Computed values

the protolytic elimination of CH3CHCH2 from Ni(CH2CHCH2)2 + CH3OH to form Ni(CH2CHCH2)(CH3O) in the gas phase was studied in PW6B95-D3(BJ)//ωB97X-D3(BJ) (remark: the same calculation in ωB97M-V missed its lab check on activation energies; the saddle lies below the separated products; part of the path wasn't followed, so the barrier may be higher), where its activation enthalpy ΔH‡ at 298 K for the singlet pathway from isolated reactants equals 52.0 kJ/mol.